First-principles data

formula, symmetry, case, theory, remark, result
monoclinic Sn₄SeTe₃, #13, "neutral Te-on-Se antisite (Te(Se)), 32 atoms per supercell, pure elements as reference", DFT-LDA, doubtful: it includes the strain energy of another functional's geometry, formation energy 0.1 eV
trigonal CsK₂ScP₂O₈, #164, "Na-for-K substitution (Na(K)), 1 out of 4", r2SCAN+D3(BJ)-ATM, -, substitution energy E_sub 0.6 eV